DFT results

compound & theory & remark & log10 k$_{des}$(200 °C) in s⁻¹ & log10 k$_{des}$(300 °C) in s⁻¹ & log10 k$_{des}$(400 °C) in s⁻¹ \\
\hline
SiBr$_2$ adsorbate on the Si termination of hexagonal MoSi$_2$(10$\bar{1}$1) & detailed balance with unit sticking on RPBE//rev-vdW-DF2 & the same calculation in rev-vdW-DF2 missed its lab check on binding energies; some starts fell apart, so it may be short-lived & 1.3 & 4.1 & 5.9 \\
AlH$_2$Cl adsorbed on the Ru (0001) facet & detailed balance with unit sticking on rev-vdW-DF2 & this method missed its lab check on binding energies & -20.9 & -14.4 & -9.9 \\
SiFI3 adsorbed on Si-terminated C54-TiSi2(111) & detailed balance with unit sticking on optB88-vdW//rev-vdW-DF2 & the same calculation in rev-vdW-DF2 missed its lab check on binding energies & 9.9 & 11.1 & 11.9 \\
MoO$_2$Br$_2$ adsorbed on the Mo (111) facet & detailed balance with unit sticking on RPBE//rev-vdW-DF2 & the same calculation in rev-vdW-DF2 missed its lab check on binding energies & -29.1 & -20.8 & -15.1 \\
HCN adsorbed on Ni(111) & detailed balance with unit sticking on optB88-vdW//rev-vdW-DF2 & the same calculation in rev-vdW-DF2 missed its lab check on binding energies & 0.7 & 3.5 & 5.4 \\
HF adsorbed on the Ir (211) facet & detailed balance with unit sticking on optB88-vdW//rev-vdW-DF2 & the same calculation in rev-vdW-DF2 missed its lab check on binding energies & 11.2 & 11.6 & 11.9 \\
SiCl3OC(CH3)(CHC(CH3)(O)) adsorbed on Si-terminated IrSi(011) (axes b < a < c) & detailed balance with unit sticking on rev-vdW-DF2 & this method missed its lab check on binding energies; a lower, chelated state may have been missed & -3.3 & 0.6 & 3.3 \\
PH$_3$ adsorbed on the Rh (211) facet & detailed balance with unit sticking on rev-vdW-DF2 & this method missed its lab check on binding energies & -2.0 & 1.0 & 3.0 \\